First-principles data

Compound & Symmetry & System & Theory & Electron affinity χ [eV] \\
\hline
GaAlN2 & Cm & (010) surface, 4.8 Å film & HSE06@PBE & 3.58 \\
PbO (lead(II) oxide) & P4/nmm, tetragonal & 2D sheet, 4 layers & HSE06@PBE & 2.58 \\